Simulation summary

Sr2Sb2Te, (101) slab, thickness t ≈ 12 Å (ordered-cell indices), Nb substitution at the outermost Sb sites | LDA | work function: 2.2 eV